Computed values

hexagonal La2O3 in P-3m1, Hf on La's site next to Sr on La's site, charge +1, spin 1/2, about C1 symmetry, nucleus: La with 8 O at 2.34 to 2.86 Å, 2.81 Å from the atom with the most spin by r2SCAN on HSE06 geometries (remark: a lower, rearranged state exists; the isotropic part lacks core polarization) => A_iso(¹³⁹La) -15.0 MHz, axial component T of the ¹³⁹La A-tensor (A∥ = a_iso + 2T) -1.23 MHz